Calculated properties

r2SCAN, calibrated gives Li3LaSb2 (P-3m1, trigonal) (element: Sb) an isomer shift of ¹²¹Sb of 1.50 mm/s.